Calculated properties

BaSr<sub>2</sub>Tl<sub>3</sub>S<sub>3</sub>Cl<sub>3</sub> [Cm] by PET-OMat-S (machine-learned potential) (remark: doubtful: it includes the strain energy of another functional's geometry) -> ΔE<sub>mix</sub> vs. R3m SrTlSCl and R3m BaTlSCl 0.784 meV/atom
Ca<sub>2</sub>ScN<sub>3</sub> [Immm] by MS1 -> formation energy from the elements -0.77 eV atom⁻¹
ZnAlBO4 [I-4], +1.6% biaxial strain in the (001) plane, other dimensions held by r²SCAN -> mean nearest-neighbor separation 1.601 angstrom, d<sub>min</sub>(Al–first shell) 1.782 angstrom, largest Al–ligand distance in the first coordination shell 1.782 angstrom
Cs<sub>3</sub>Tl<sub>2</sub>InO<sub>6</sub> [C2/m] by r2SCAN+D3(BJ)-ATM -> atomic volume 17.7 Å³ per atom